Simulation summary

We ran RPBE on rescaled r²SCAN geometries on a freestanding 0.93-nm-diameter nanowire oriented along the [001] direction of PdSi [Pnma] (modeled as a periodic Pd$_{14}$Si$_{14}$ cell of 28 atoms) (remark: not checked against measurements; partly reconstructed from the ideal cut) and found that its energy per atom relative to the bulk crystal at 0 K is 0.495 eV atom⁻¹ and its energy relative to bulk, normalised to the nominal surface area (T = 0 K) is 1.21 J/m^2. When H_i defect in amorphous In-Sc oxide, cation ratio In:Sc = 5:1 (mean value over the sites) is calculated with DFT-HSE06 (remark: a learned potential made the glass; not checked against measurements; the RPA puts such levels lower in energy; some of its traps are shallow in r2SCAN, and may ionise in a larger cell), the (+1/−1) CTL below the CBM is -0.78 eV and the E$_{CBM}$ − ε(+1/-1), with any energy-lowering hop made in each charge state is -0.80 eV.